r2SCAN meta-GGA predicts that Sb-121 Mossbauer data on tetragonal TiRuRhSb (I$\bar{4}$m2, tetragonal) has an isomer shift against InSb (Sb) of 3.39 mm/s, a quadrupole coupling (Sb) of -1.39 mm/s, a field gradient Vzz (Sb) of 3.16 ×10²¹ V/m² and a field gradient's asymmetry (Sb) of 0.00. r2SCAN meta-GGA predicts that SrGa2Sn2 (I4/mmm) has a permittivity at 633 nm (ε1) of 6.4 and a permittivity at 633 nm (ε2) of 30.